Computed values

rhombohedral YNiMnZn [R3m] by SevenNet-l3i5 (machine-learned potential) (remark: doubtful: it relaxed to a cell whose proportions differ from the given one's by over 8%; without LO-TO splitting) -> highest phonon wavenumber at q = 0 (without LO–TO splitting) 260 cm^-1
MgZn3O4 [P3m1], +1.5% uniaxial strain along [0001] by r2SCAN meta-GGA -> strain energy per atom 1.106 meV per atom, longitudinal stress in uniaxial tension (+) or compression (−) 2.121 GPa